{"formula": "CdPbCaO₂ICl", "sg": "Cm, No. 8", "xc": "LDA", "remark": "doubtful: it includes the strain energy of another functional's geometry", "enthalpy of mixing ΔH_mix from the Cm end members CaPbCdO₂Cl₂ and CaPbCdO₂I₂ [meV/atom]": -0.306}